Calculations on the initial uptake of Mo(C6H6)2 after the inhibitor acetylacetone (enol) (100 Pa; a full layer wherever it stays) on W(110) (bare) against a-Si3N4 terminated by NH2 at 4.3 per nm² and NH at 4.3 per nm² (precursor pressure at the surface 10 Pa) with transition-state theory on r2SCAN+rVV10 (no better than guessing on published processes) (remark: this method missed its lab check on sticking probabilities; first steps on ideal surfaces, not a film's selectivity; one patch of a glass that a learned potential made; the limits are for a further step that takes 1 s or no time; the slab has a lower form; this approach missed its lab check on selectivity; uptake on Si3N4 may be too low; uptake on W(110) is rough) yield a lower estimate of log10 of the relative uptake rate, W(110) vs. Si3N4, at T = 150 °C of -5.8, a lower estimate of log10 of the relative uptake rate, W(110) vs. Si3N4, at T = 250 °C of -4.8, a lower estimate of log10 of the relative uptake rate, W(110) vs. Si3N4, at T = 350 °C of -4.1, a log10(uptake rate on W(110) / uptake rate on Si3N4) at 150 °C, upper limit of -2.1, a log10(uptake rate on W(110) / uptake rate on Si3N4) at 250 °C, upper limit of -1.9 and a log10(uptake rate on W(110) / uptake rate on Si3N4) at 350 °C, upper limit of -1.8.